{"formula": "Cu₂As₂O₂SSe", "sg": "P4mm, no. 99", "xc": "HSE06+D3(BJ)", "remark": "doubtful: it includes the strain energy of another functional's geometry", "formation energy [eV/atom]": -0.38}
{"formula": "Ga₅InB₂P₈", "sg": "R3m, no. 160", "xc": "r2SCAN", "density [g/cm³]": 4.062, "mean distance to the nearest neighbour [Å]": 2.226, "lattice constant a [Å]": 3.741, "lattice constant c [Å]": 74.17, "mean distance from the P site to its first shell of neighbours [Å]": 2.300}
{"formula": "Ga₂LaAg₃O₆", "sg": "C2/m, no. 12", "case": "uniaxial strain ε = -2% along [100]", "xc": "PBEsol", "remark": "doubtful", "hole mass (harmonic mean over directions) [m_e]": 1.849}
{"formula": "VTa₂WC₃", "sg": "R3m, no. 160", "xc": "optB88-vdW", "density of states within about 0.2 eV of the Fermi level [states/eV per atom]": 0.429}
{"formula": "PbAg2C2O6", "sg": "P-3", "xc": "HSE06+BSE", "binding energy of the lowest direct exciton [eV]": 0.888, "energy of the lowest bright exciton [eV]": 3.514, "refractive index at 589 nm with excitons": 2.046}
{"formula": "Sc2NbB6", "sg": "P6/mmm", "xc": "HSE06", "calculated band gap [eV]": 0.00}
{"formula": "AlPd₃", "sg": "Pm3̄m, no. 221", "xc": "r2SCAN", "density of states within about 0.2 eV of the Fermi level [states/eV per atom]": 0.747, "mean Fermi velocity [10⁵ m/s]": 3.742, "shear modulus (Hill average) [GPa]": 57.52, "Young's modulus (Hill average) [GPa]": 156.2, "elastic constant C11 [GPa]": 222.6, "elastic constant C12 [GPa]": 164.1}
{"formula": "C31H19N3", "sg": "Cc", "xc": "rVV10", "lattice constant a [Å]": 16.57, "lattice constant b [Å]": 14.04, "lattice constant c [Å]": 9.114, "density [g/cm³]": 1.365, "mean distance to the nearest neighbour [Å]": 1.169, "β of the conventional cell [°]": 95.75}
{"formula": "C₂H₈IN", "sg": "C2/m, no. 12", "case": "at 4.5 GPa", "xc": "optB88-vdW", "electron effective mass [m_e]": 0.60}
{"formula": "Sn₂Al₂BaO₈", "sg": "P3̄, no. 147", "xc": "r2SCAN", "shear modulus (Hill average) [GPa]": 24.12, "Young's modulus (Hill average) [GPa]": 65.52, "elastic constant C11 [GPa]": 120.8, "elastic constant C12 [GPa]": 67.52, "elastic constant C13 [GPa]": 53.98}
{"formula": "Au4Zn", "sg": "I4/mmm", "xc": "MACE-MPA-0 (machine-learned potential)", "shear modulus (Hill average) [GPa]": 15.73, "Young's modulus (Hill average) [GPa]": 45.28, "elastic constant C11 [GPa]": 137.4, "elastic constant C12 [GPa]": 111.5, "elastic constant C13 [GPa]": 122.5, "elastic constant C33 [GPa]": 135.7}
{"formula": "anti-Ruddlesden–Popper Bi₂Ca₄O", "case": "(100) biaxial strain, ε_∥ = +4.5%, ε_⊥ = 0", "xc": "r2SCAN", "hole mass (harmonic mean over directions) [m_e]": 0.212, "energy relative to the unstrained cell [meV/atom]": 34.39, "mean in-plane stress, positive in tension [GPa]": 4.285}